Computed values

Task: estimate the RPBE result for ZrN in Fm-3m (in uniaxial strain normal to (100), lateral lattice held) (remark: not checked against measurements; in r2SCAN an instability sets in before the peak).
Answer: theoretical strength in uniaxial strain, taken at the first true-stress peak 28.2 GPa and engineering strain at the peak of the tensile stress–strain curve 13.1 %

Task: estimate the GGA-PBEsol result for CdTe in F-43m (in uniaxial strain normal to (100), lateral lattice held) (remark: not checked against measurements; in r2SCAN an instability sets in before the peak).
Answer: theoretical strength in uniaxial strain, taken at the first true-stress peak 11.6 GPa and engineering strain at the peak of the tensile stress–strain curve 48 %